{"formula": "Cs2SnS14", "sg": "P21/c", "xc": "r2SCAN+rVV10", "average Bader volume per Cs atom [Å³]": 37.9, "average Bader volume per Sn atom [Å³]": 16.0, "average Bader volume per S atom [Å³]": 26.8}
{"formula": "tetragonal La₄ScSb₅", "sg": "I4/mmm, tetragonal", "xc": "r2SCAN+rVV10", "plasma frequency [eV]": 1.24, "root-mean-square Fermi velocity [×10⁵ m/s]": 4.40, "bulk resistivity × electron mean free path [×10⁻¹⁶ Ω m²]": 148, "ωp,min [eV]": 1.18, "largest intraband plasma frequency [eV]": 1.35, "resistivity–mean free path product along the best axis [×10⁻¹⁶ Ω m²]": 132}